formula; system; method; remark; distortion energy of the amorphous matrix in the initial state of migration [eV]
Mo atom dissolved interstitially in amorphous Zr2Al2O7; charge +3, mean over cells; r2SCAN; a learned potential made the glass; 5.38